Relaxed structures from a DFT study of P on S's site next to Re on Mo's site in MoS2 (P63/mmc); 2H polytype, at the measured lattice

They can include metastable forms, forms that only their symmetry keeps from distorting, and reference structures, such as a clean host or a free molecule. Many lattices were held, and may come from another functional. Learned potentials proposed many of the starting structures, and made any amorphous part.

A supercell with the defect (39 Mo, 1 P, 1 Re and 79 S atoms), relaxed in r2SCAN:
120
Lattice="12.676 0 0 1.5845 -2.7444 -12.324 1.5845 13.7222 0" pbc="T T T"
S 3.153 -1.828 -10.792
S 6.33 -1.825 -10.797
S 9.501 -1.829 -10.801
S 12.691 -1.812 -10.802
S 4.749 0.919 -10.801
S 7.919 0.921 -10.799
S 11.09 0.939 -10.806
S 14.246 0.912 -10.793
S 3.162 3.661 -10.797
S 6.334 3.664 -10.795
S 9.502 3.67 -10.796
S 12.671 3.669 -10.797
S 4.751 6.404 -10.795
S 7.917 6.41 -10.793
S 11.087 6.413 -10.795
S 14.256 6.41 -10.797
S 3.181 9.147 -10.805
S 6.335 9.152 -10.795
S 9.501 9.154 -10.794
S 12.665 9.16 -10.802
Re 1.573 -0.913 -9.254
Mo 11.102 -0.905 -9.259
Mo 14.267 10.082 -9.259
Mo 4.741 -0.909 -9.247
Mo 7.919 -0.907 -9.246
Mo 3.16 1.827 -9.247
Mo 6.333 1.833 -9.243
Mo 9.502 1.839 -9.246
Mo 12.667 1.839 -9.243
Mo 4.747 4.574 -9.24
Mo 7.917 4.58 -9.239
Mo 11.088 4.583 -9.24
Mo 14.255 4.58 -9.242
Mo 3.166 7.322 -9.245
Mo 6.332 7.324 -9.239
Mo 9.502 7.326 -9.239
Mo 12.675 7.331 -9.245
Mo 4.748 10.063 -9.242
Mo 7.916 10.069 -9.24
Mo 11.087 10.071 -9.242
S 1.57 0.891 -7.702
S 4.745 0.918 -7.689
S 7.921 0.92 -7.69
S 11.089 0.914 -7.688
S 3.159 3.656 -7.688
S 6.333 3.662 -7.686
S 9.504 3.665 -7.685
S 12.672 3.666 -7.685
S 4.746 6.407 -7.686
S 7.917 6.41 -7.684
S 11.091 6.417 -7.686
S 14.256 6.414 -7.689
S 3.159 9.16 -7.688
S 6.332 9.155 -7.684
S 9.504 9.158 -7.685
S 12.685 9.173 -7.692
S 4.718 11.906 -7.701
S 7.914 11.901 -7.689
S 11.105 11.905 -7.693
P 14.268 11.907 -7.643
S 1.584 -0.917 -4.637
S 4.752 -0.917 -4.636
S 7.922 -0.916 -4.636
S 11.091 -0.917 -4.638
S 3.168 1.828 -4.636
S 6.337 1.828 -4.636
S 9.506 1.828 -4.636
S 12.675 1.829 -4.637
S 1.583 4.573 -4.636
S 4.752 4.573 -4.636
S 7.922 4.573 -4.635
S 11.09 4.573 -4.636
S 3.168 7.317 -4.636
S 6.338 7.317 -4.635
S 9.506 7.317 -4.635
S 12.675 7.318 -4.636
S 4.753 10.061 -4.636
S 7.922 10.061 -4.635
S 11.09 10.062 -4.636
S 14.26 10.062 -4.638
Mo 1.583 0.913 -3.081
Mo 4.752 0.913 -3.081
Mo 7.921 0.913 -3.081
Mo 11.091 0.913 -3.082
Mo 3.168 3.658 -3.081
Mo 6.337 3.658 -3.081
Mo 9.506 3.658 -3.081
Mo 12.675 3.659 -3.081
Mo 1.584 6.403 -3.081
Mo 4.753 6.403 -3.081
Mo 7.922 6.403 -3.08
Mo 11.091 6.403 -3.081
Mo 3.168 9.148 -3.081
Mo 6.338 9.147 -3.08
Mo 9.506 9.147 -3.08
Mo 12.675 9.148 -3.081
Mo 4.752 11.891 -3.081
Mo 7.922 11.891 -3.081
Mo 11.091 11.892 -3.081
Mo 14.26 11.892 -3.083
S 3.167 1.828 -1.526
S 6.337 1.828 -1.526
S 9.506 1.828 -1.526
S 12.675 1.828 -1.528
S 1.583 4.573 -1.526
S 4.752 4.573 -1.526
S 7.921 4.573 -1.526
S 11.091 4.574 -1.526
S 3.168 7.318 -1.526
S 6.337 7.317 -1.526
S 9.506 7.318 -1.525
S 12.675 7.318 -1.526
S 1.583 10.063 -1.527
S 4.752 10.062 -1.526
S 7.922 10.062 -1.525
S 11.091 10.063 -1.526
S 3.168 12.806 -1.527
S 6.337 12.806 -1.526
S 9.506 12.806 -1.526
S 12.676 12.806 -1.527
